DFT results

Compound & Space group & Case & Functional & Hole effective mass (harmonic mean over directions) [m_0] & Energy difference ΔE with respect to the unstrained lattice [meV per atom] & Shear stress σ_s [GPa] \\
\hline
orthorhombic zirconium oxide ZrO2 & Pbcn & [100]–[001] shear strain: +2.25% & PBEsol & 2.748 & 2.183 & 2.469 \\